When hole carriers in Mg3Si2O5(OH)4 (No. 157) is calculated with r²SCAN with spin–orbit coupling, the 300 K Seebeck coefficient when doped to 1e+18 carriers per cubic centimeter is 754 μV/K, the 300 K Seebeck coefficient when doped to 1e+19 carriers per cubic centimeter is 555 μV/K, the 300 K Seebeck coefficient when doped to 1e+20 carriers per cubic centimeter is 358 μV/K and the 300 K Seebeck coefficient when doped to 1e+21 carriers per cubic centimeter is 165 μV/K.
We ran r²SCAN with spin–orbit coupling on holes in Sc2Te3 (R-3) (remark: The undoped crystal's own electrons and holes change the coefficient by 10 μV/K or more up to 10¹⁸ per cm³ at 300 K, up to 10¹⁹ at 600 K and up to 10²⁰ at 900 K, and the second set's often at heavier doping and lower temperature too. Those values hang on the gap, and on giving electrons and holes the same relaxation time. r2SCAN usually makes a gap too narrow. HSE06 gives these bands a gap of 0.56 eV) and found that its 300 K Seebeck coefficient when doped to 1e+18 carriers per cubic centimeter is 273 μV/K, its 300 K Seebeck coefficient when doped to 1e+19 carriers per cubic centimeter is 159 μV/K and its 300 K Seebeck coefficient when doped to 1e+20 carriers per cubic centimeter is 52 μV/K.
We ran r²SCAN with spin–orbit coupling on electron transport in ordered ZrSe0.5S1.5 (No. 12) (remark: The undoped crystal's own electrons and holes change the coefficient by 10 μV/K or more up to 10¹⁸ per cm³ at 900 K, and the second set's often at heavier doping and lower temperature too. Those values hang on the gap, and on giving electrons and holes the same relaxation time. r2SCAN usually makes a gap too narrow. HSE06 gives these bands a gap of 1.26 eV) and found that its 300 K Seebeck coefficient when doped to 1e+18 carriers per cubic centimeter is -536 μV/K, its 300 K Seebeck coefficient when doped to 1e+19 carriers per cubic centimeter is -340 μV/K, its 300 K Seebeck coefficient when doped to 1e+20 carriers per cubic centimeter is -164 μV/K and its 300 K Seebeck coefficient when doped to 1e+21 carriers per cubic centimeter is -45 μV/K.
When electron transport in InNbO3 (No. 148) is calculated with r²SCAN with spin–orbit coupling (remark: The undoped crystal's own electrons and holes change the coefficient by 10 μV/K or more up to 10¹⁸ per cm³ at 900 K, and the second set's often at heavier doping and lower temperature too. Those values hang on the gap, and on giving electrons and holes the same relaxation time. r2SCAN usually makes a gap too narrow. HSE06 gives these bands a gap of 1.53 eV), the 300 K Seebeck coefficient when doped to 1e+18 carriers per cubic centimeter is -721 μV/K, the 300 K Seebeck coefficient when doped to 1e+19 carriers per cubic centimeter is -523 μV/K, the 300 K Seebeck coefficient when doped to 1e+20 carriers per cubic centimeter is -325 μV/K and the 300 K Seebeck coefficient when doped to 1e+21 carriers per cubic centimeter is -131 μV/K.